DFT results

According to HSE06+D3(BJ), Te3SeO8 (space group Ama2, No. 40) has a highest zone-centre vibration of the computed cell of 888.8 cm⁻¹.
At the PET-MAD-S 1.6 (machine-learned potential) level, CdHgTe2 (space group Pmn21, No. 31) shows a highest zone-centre vibration of the computed cell of 149.3 cm⁻¹ and an energy of mixing from CdTe and HgTe in the P42/mnm structure of 2.152 meV/atom.